CuMnRhO4 in #74 by r2SCAN+rVV10 -> density 6.53 g/cm³, energy above competing phases -9 meV/atom, cohesive energy 4.91 eV/atom